Task: estimate the r2SCAN meta-GGA result for rhombohedral Bi2 K1 O6 Ru1 (space group R3, #146) (-1.2% biaxial strain in the (0001) plane) (remark: doubtful).
Answer: reflectance at 589 nm 26.16 %, refractive index at 589 nm 2.428, extinction coefficient at 589 nm 1.184, refractive index at 193 nm 1.912 and extinction coefficient at 193 nm 1.619

Q: What does r²SCAN+rVV10 give for trigonal Ge1 Mo1 O2 (space group P3m1, #156)?
A: The reflectance at 589 nm is 77.66 %, the refractive index at 589 nm is 1.175, the extinction coefficient at 589 nm is 4.038, the refractive index at 193 nm is 2.061 and the extinction coefficient at 193 nm is 1.306.

Q: What does DFT (PBEsol) give for Ca2CoZnO2S2 (space group P3m1)?
A: The reflectance at 589 nm is 14.05 %, the refractive index at 589 nm is 2.140, the extinction coefficient at 589 nm is 0.315, the refractive index at 193 nm is 2.259 and the extinction coefficient at 193 nm is 1.448.

Task: estimate the r2SCAN meta-GGA result for tetragonal Cs3 O8 W1 (space group I4̄2m, #121).
Answer: reflectance at 589 nm 7.092 %, refractive index at 589 nm 1.726, extinction coefficient at 589 nm 0.002, refractive index at 193 nm 1.844 and extinction coefficient at 193 nm 1.189

Q: What does DFT (PBEsol) give for trigonal As2 Sc3 Se1 (space group P3̄m1, #164) (+1% uniaxial strain along [11-20])?
A: The reflectance at 589 nm is 35.85 %, the refractive index at 589 nm is 3.286, the extinction coefficient at 589 nm is 1.456, the refractive index at 193 nm is 1.834 and the extinction coefficient at 193 nm is 2.023.

Q: What does DFT (PBEsol) give for monoclinic Cr1 Hf1 Ir2 (space group P2/m, #10)?
A: The reflectance at 589 nm is 60.47 %, the refractive index at 589 nm is 4.760, the extinction coefficient at 589 nm is 3.871, the refractive index at 193 nm is 1.606 and the extinction coefficient at 193 nm is 2.544.

Q: What does r2SCAN meta-GGA give for tetragonal Ag1 Hf1 (space group P4/nmm, #129) (+2.25% shear strain between [100] and [001])?
A: The reflectance at 589 nm is 55.20 %, the refractive index at 589 nm is 3.825, the extinction coefficient at 589 nm is 3.297, the refractive index at 193 nm is 1.773 and the extinction coefficient at 193 nm is 1.783.

Task: estimate the r²SCAN+rVV10 result for hexagonal Al1 As1 B5 N5 (space group P6̄m2, #187).
Answer: reflectance at 589 nm 18.32 %, refractive index at 589 nm 2.372, extinction coefficient at 589 nm 0.495, refractive index at 193 nm 1.751 and extinction coefficient at 193 nm 0.660

Task: estimate the DFT (PBEsol) result for monoclinic C3 Ge4 Si6 Sn1 (space group Cm, #8) (+1.5% uniaxial strain along [100], other dimensions held).
Answer: reflectance at 589 nm 54.25 %, refractive index at 589 nm 4.428, extinction coefficient at 589 nm 3.042, refractive index at 193 nm 1.365 and extinction coefficient at 193 nm 2.401

Q: What does M05 give for CdI2-type SiS2 (space group P-3m1)?
A: The reflectance at 589 nm is 19.20 %, the refractive index at 589 nm is 2.560, the extinction coefficient at 589 nm is 0.000, the refractive index at 193 nm is 3.802 and the extinction coefficient at 193 nm is 1.161.

Task: estimate the DFT (PBEsol) result for orthorhombic ordered SnSe₀.₅S₁.₅ (space group Pmc2₁, #26).
Answer: reflectance at 589 nm 45.55 %, refractive index at 589 nm 3.878, extinction coefficient at 589 nm 2.167, refractive index at 193 nm 1.309 and extinction coefficient at 193 nm 2.072

Q: What does G0W0+BSE give for tetragonal ordered SrHf₀.₅Ti₀.₅O₃ (space group P4/mmm, #123) (at 5 GPa)?
A: The reflectance at 589 nm is 14.32 % and the refractive index at 589 nm is 2.217.

Q: What does EV93 give for tetragonal Cr1 Ir6 Nb1 (space group P4/mmm, #123)?
A: The reflectance at 589 nm is 63.72 %, the refractive index at 589 nm is 4.785, the extinction coefficient at 589 nm is 4.391, the refractive index at 193 nm is 1.037 and the extinction coefficient at 193 nm is 2.198.

When MgSiO3 (clinoenstatite) at ambient pressure is measured, the refractive index is 1.66 (at 589 nm, single value).
Task: estimate the DFT (PBEsol) result for MgSiO₃ post-perovskite (space group Cmcm, #63) (at 4.5 GPa).
Answer: reflectance at 589 nm 9.030 %, refractive index at 589 nm 1.859, extinction coefficient at 589 nm 0.000, refractive index at 193 nm 2.093 and extinction coefficient at 193 nm 0.145

Task: estimate the HSE06+D3(BJ) result for HIrS2 (space group Pmn21) (remark: doubtful).
Answer: reflectance at 589 nm 35.12 %, refractive index at 589 nm 3.857 and extinction coefficient at 589 nm 0.439

Q: What does DFT (PBEsol) give for beta-Mo₂N (+2.4% uniaxial strain along [110], other dimensions held)?
A: The reflectance at 589 nm is 58.78 %, the refractive index at 589 nm is 4.391, the extinction coefficient at 589 nm is 3.680, the refractive index at 193 nm is 1.322 and the extinction coefficient at 193 nm is 2.440.

Task: estimate the DFT (PBEsol) result for monoclinic P3 Sr1 (space group C2/m, #12) (at 3 GPa).
Answer: reflectance at 589 nm 40.87 %, refractive index at 589 nm 4.196, extinction coefficient at 589 nm 1.177, refractive index at 193 nm 1.798 and extinction coefficient at 193 nm 2.496

Q: What does r2SCAN meta-GGA give for monoclinic Au3 Cu2 La2 (space group C2/m, #12)?
A: The reflectance at 589 nm is 55.58 %, the refractive index at 589 nm is 2.553, the extinction coefficient at 589 nm is 3.219, the refractive index at 193 nm is 1.341 and the extinction coefficient at 193 nm is 1.897.

Q: What does r2SCAN meta-GGA give for tetragonal Al5 Cu1 Ni1 Pt1 (space group P4mm, #99)?
A: The reflectance at 589 nm is 68.61 %, the refractive index at 589 nm is 2.826, the extinction coefficient at 589 nm is 4.624, the refractive index at 193 nm is 1.108 and the extinction coefficient at 193 nm is 2.028.

Task: estimate the r2SCAN meta-GGA result for tetragonal Cu3 Pt1 (space group P4/nmm, #129).
Answer: reflectance at 589 nm 68.08 %, refractive index at 589 nm 1.804, extinction coefficient at 589 nm 3.840, refractive index at 193 nm 1.244 and extinction coefficient at 193 nm 1.651

Task: estimate the r2SCAN meta-GGA result for cubic Bi3 Ga4 Sb1 (space group P4̄3m, #215).
Answer: reflectance at 589 nm 41.94 %, extinction coefficient at 589 nm 1.981, refractive index at 193 nm 0.791 and extinction coefficient at 193 nm 2.153

Measurements on unstrained Au (Fm-3m) find a refractive index of 0.18 (at 589 nm, 300 K).
Task: estimate the r2SCAN meta-GGA result for face-centered cubic Au (-1.5% biaxial strain in the (111) plane) (remark: doubtful: two programs disagree under PBEsol).
Answer: reflectance at 589 nm 73.07 %, refractive index at 589 nm 0.678, extinction coefficient at 589 nm 2.693 and refractive index at 193 nm 1.652

Task: estimate the DFT (PBEsol) result for Sc4FePd (space group P4/mmm).
Answer: reflectance at 589 nm 48.30 %, refractive index at 589 nm 2.520, extinction coefficient at 589 nm 2.666, refractive index at 193 nm 0.932 and extinction coefficient at 193 nm 2.160

Task: estimate the GAM result for orthorhombic Au1 Bi1 O1 S1 (space group Cmme, #67).
Answer: reflectance at 589 nm 34.45 %, refractive index at 589 nm 3.665, extinction coefficient at 589 nm 0.776, refractive index at 193 nm 1.532 and extinction coefficient at 193 nm 1.998